First-principles data

## germanium-doped wurtzite Zn0.67Mg0.33O (2.08% of the cation sites) with 2.08% compensating cation vacancies, stress-free, one quasi-random Zn30Mg16GeO48 cell
LDA results
remark: the same calculation in r2SCAN+rVV10 missed its lab check
basal-plane high-frequency permittivity ε_∞,11, 3 ∥ c: 3.99
high-frequency relative permittivity ε_∞ along c: 4.06

## glassy InGaZnO4, In atom (bonded to 6 O; 3.55 Å from the defect) at an O vacancy holding one H (charge +1; as H on metal; the missing O was bonded to 2 In, 1 Ga and 1 Zn; nearest metals In at 2.0 Å, Zn at 2.1 Å, Ga at 2.2 Å, In at 2.8 Å and Zn at 3.2 Å)
r²SCAN results
remark: not checked against measurements; a learned potential made the glass; without the cell's charged background, about 0.2 eV higher per unit of positive charge; with the core hole its sign may differ
initial-state In 1s core-level binding energy shift relative to the In average in the defect-free film: 0.08 eV
change in the atom's initial-state In 1s binding energy on introducing the defect: 0.10 eV

## Al on W's site in a stack of monoclinic HfO2(010) between W(110) electrodes, in the electrode's outer plane at interface 1, at a site bonded to 2 O + 8 W, 9.4×10¹³ per cm²
HSE06 results
remark: one site in one model; includes another atom's leaving its site; another form of the defect shifts it differently; includes a wider rearrangement of the stack; only its sign was checked against measurements
electron Schottky barrier shift (positive if the effective work function rises): 0.09 eV

## O2CH⁻ + Sr DEA channel of gaseous Sr(O2CH)
CCSD(T)//ωB97X-D3(BJ) results
remark: not checked against measurements
thermodynamic threshold energy at 0 K: 1.22 eV

## F at the coincidence-site interface joining W(001) to TiN(001), one solute atom per 0.80 nm², matched at 8:9 surface cells, rotated by 45°, TiN strained by -0.2% and -0.2%
RPBE results
remark: the same calculation in r2SCAN missed its lab check; an idealized interface, with no sites tried inside the TiN
Rice-Wang change in cleavage work per impurity atom (negative when embrittling), impurity left on the W side of the cleaved interface: -2.32 eV

## Mg_Al defect 2.2 Å beneath the Al/Ir-terminated (110) surface of IrAl
r2SCAN+rVV10 on rescaled rev-vdW-DF2 geometries results
remark: the same calculation in rev-vdW-DF2 missed its lab check on pure metals
substitutional formation energy E_form (Mg supplied by solid magnesium, Al removed to solid aluminum): 1.11 eV
ΔE_seg (this site minus the equivalent site at 4.4 Å depth): 0.30 eV

## an adatom of Cl on free-standing monolayer 2H-WS2
r2SCAN+rVV10 results
equilibrium charge state at midgap: 0.00 e

## reaction Ir(acac)3* → Ir(CH3C(O)CC(CH3)O)(acac)2* + H* on Ir(111) precovered with 23.6 B per nm², 1.61 nm² cell, acac: acetylacetonate
harmonic transition-state theory on RPBE//rev-vdW-DF2 results
remark: the search may have missed a lower arrangement of the layer
log10 k_f(200 °C) in s⁻¹: 1.6
log10 k_f(300 °C) in s⁻¹: 3.6
log10 k_f(400 °C) in s⁻¹: 5.0
log10 of the reaction probability per gas-surface collision at 300 °C: -17.6

## β-silicon nitride (P6_3/m), C-C pair (C_{Si}–C_{Si}), charge -1, spin 1/2, about C1 symmetry, nucleus: Si with 4 N at 1.73 to 1.78 Å, 2.99 Å from the atom with the most spin
HSE06 results
remark: this charge is never the stable one; the isotropic part lacks core polarization
²⁹Si principal hyperfine coupling constant (smallest in magnitude): -38.3 MHz
²⁹Si principal hyperfine coupling constant (intermediate in magnitude): -38.6 MHz
silicon-29 hyperfine interaction along the principal axis of strongest coupling: -46.5 MHz

## aqueous cleavage of the Si-Si bond of Si(AsH2)(SiH3)(OH)-SiH3 (a cluster model of silicon with arsenic) by HF2⁻, 3 further explicit waters, etchant at 1 mol/L, associative path
ωB97M-V/SMD//B3LYP-D4 results
remark: this method missed its lab check
gas-phase electronic energy component of the Gibbs free energy of activation at 25 °C: -89.2 kJ/mol
continuum solvation contribution to ΔG‡ at 25 °C: 96.1 kJ/mol
vibrational zero-point term in the activation Gibbs energy at T = 25 °C: 7.6 kJ/mol
thermal correction to ΔH‡ at 25 °C (ZPE not included): -1.5 kJ/mol
entropic contribution (−TΔS‡) to the Gibbs free energy of activation at 25 °C: 58.6 kJ/mol

## C-covered Mo(111) surface (atomic C adlayer), 1.2 nm² cell
rev-vdW-DF2 results
remark: the surface itself rearranges
E_f per adsorbate at 5.8 nm⁻² (average, referenced to CH4(g) and H2(g)): 0.96 eV
E_f per adsorbate at 7.5 nm⁻² (average, referenced to CH4(g) and H2(g)): 0.94 eV
E_f per adsorbate at 8.3 nm⁻² (average, referenced to CH4(g) and H2(g)): 0.99 eV

## hydroxylated MgO(111), with 13.1 bridging OH per nm², surface O atom (bonded to H and 3 Mg, and to Al of the adsorbate; donating an H bond to O; 0.3 Å above the adsorbate-free surface's top heavy atom) beside intact adsorbed AlMe3, coverage 1.09 per nm²
r2SCAN+rVV10 results
O–H bond length: 0.98 Å
shortest O–Mg bond length: 2.20 Å
maximum O–Mg bond length: 2.32 Å
O–Al bond length to the adsorbate: 1.90 Å
donated H-bond length (H···O): 1.97 Å

## ionizing collision of an electron with a free VH3 molecule producing VH2 + H⁺ + 2e
PBE0-D3(BJ)//ωB97X-D3(BJ) results
remark: not checked against measurements
thermodynamic threshold energy at 0 K: 15.76 eV

## otherwise adsorbate-free Si(001)-(2×1) capped by one monolayer of Ge, reaction GeH3* → GeH2* + H* (decomposition of an adsorbed fragment; the group's H moves to a surface Ge atom that is three or more bonds from its site, and its Ge atom bonds to a surface Ge atom that is two bonds from its site) at the two atoms of one dimer (Ge-GeH3 and Ge-H), 2.36 nm² cell
r2SCAN+rVV10 results
remark: a state with two lone dangling bonds may have a lower, spin-polarized form
bond distance of the new H-Ge bond in the product state: 1.54 Å
Ge-Ge internuclear distance across the new bond in the optimized product structure: 2.51 Å

## H-Ge(100) surface (2×1, 1 H on each dimer atom), etch step (*Ge)2(*GeH)GeH + H2O(g) → (*Ge)2(*GeH)Ge(OH) + H2(g) (H2O replacing H), 1.28 nm² cell
transition-state theory on RPBE//r2SCAN+rVV10 results
remark: r2SCAN+rVV10 missed its lab check on barriers
log base 10 of the number of barrier crossings per second per open site from the gas at 25 °C and 1 Torr: -27.1
log base 10 of the number of barrier crossings per second per open site from the gas at 250 °C and 1 Torr: -14.2
log base 10 of the number of barrier crossings per second per open site from the gas at 600 °C and 1 Torr: -7.2

## initially clean Ag(111) after adsorption of 6.9 I atoms per nm², reaction HI(g) → I(surface) + 1/2 H2(g), 0.86 nm² cell
rev-vdW-DF2//r2SCAN+rVV10 results
remark: r2SCAN+rVV10 missed its lab check; a rebuilt layer, which a real surface needn't reach
mean reaction energy between zero coverage and this coverage: -1.15 eV

## gas-phase ion-pair formation e⁻ + FeCp(SiH3)(CO) → FeCp(CO)⁺ + SiH3⁻ + e⁻
ωB97M-V//ωB97X-D3(BJ) results
remark: not checked against measurements; a ground state's spin is unsure
thermodynamic threshold energy at 0 K: 7.52 eV

## shorted FeCAP made of (001)-oriented Pca21 Hf0.5Zr0.5O2 and (111)-oriented, tantalum-terminated TaN electrodes, 8 cation planes thick, ordered alloy, rock-salt TaN strained to fit the film, abrupt single-domain model, polarization counted from cubic fluorite
HSE06 band edges on the r2SCAN+rVV10 line-up results
remark: this method missed its lab check; an electrode reconstructed
φ_Bn at the interface where P points from the electrode into the film: 1.51 eV
electron injection barrier at the electrode to which the polarization points: 2.15 eV
hole Schottky barrier height with polarization pointing away from the interface: 4.28 eV
E_F − E_V at the interface that the polarisation points towards: 3.64 eV

## pair of neutral K and Sb atoms in vacuum, lowest electronic state found, relative to the separate atoms
scalar-relativistic PBE0 results
remark: not checked against measurements
energy relative to the separated atoms at R = 0.25 Å: 10029.0 eV
energy relative to the separated atoms at R = 0.3 Å: 6628.5 eV
energy relative to the separated atoms at R = 0.35 Å: 4472.9 eV
energy relative to the separated atoms at R = 0.4 Å: 3143.4 eV
energy relative to the separated atoms at R = 0.45 Å: 2285.9 eV
energy relative to the separated atoms at R = 0.5 Å: 1713.6 eV

## bare Co(0001), bis(ethylcyclopentadienyl)ruthenium adsorbed on a full inhibitor layer of ethanol (bound by EtOH → C2H5O* + ½ H2; 5.4 per nm²), less one molecule per cell,, 1.47 nm² cell
rev-vdW-DF2//r2SCAN+rVV10 results
remark: not checked against measurements; the reference layer relaxed to a lower form
ΔE_ads for the molecularly adsorbed state (negative = stable): -0.47 eV

## α-cristobalite SiO2(101) with 4.9 Q3 silanols (single Si-OH) per nm², reaction O-H* + Mn(EtCp)2 → O-Mn(EtCp)* + EtCpH (first ligand exchange), 1.63 nm² cell
ωB97M-V//r2SCAN+rVV10 results
remark: r2SCAN+rVV10 missed its lab check on barriers; a higher saddle may lie on the way; a spin crossing wasn't calculated; the gas's spin state is unsure
apparent barrier referenced to separated reactants: -0.50 eV

## Pca2₁ HfO2 with 6.25% Y on cation sites, compensated by vacancies on 1.56% of O sites, stress-free, one quasi-random Hf30Y2O63 cell, single domain, axis 1 the long one and 3 along the polarization as counted from fluorite
HSE06 results
remark: not checked against measurements
piezoelectric coefficient e33: -1.20 C/m2
piezoelectric coefficient e31: -1.62 C/m2
piezoelectric coefficient e32: -1.33 C/m2
piezoelectric coefficient e15: -0.27 C/m2
piezoelectric coefficient e24: 0.51 C/m2

## hcp Zr twin boundary with twin plane (31-42)
r²SCAN results
remark: may depend on the cell's size
minimum Zr-Zr distance: 2.80 Å

## [Cu(CH2N5)(H2O)](aq) + CH2N5⁻(aq) ⇌ [Cu(CH2N5)2]⁻(aq) + H2O, ligand, in any protonation state: 5-aminotetrazolate
r2SCAN-D4/SMD//B3LYP-D4 with 12 explicit outer waters results
remark: the same calculation in ωB97M-V/SMD missed its lab check; the method's mean absolute error on like measurements is 1.9 log units
log K for binding at 25 °C: 7.0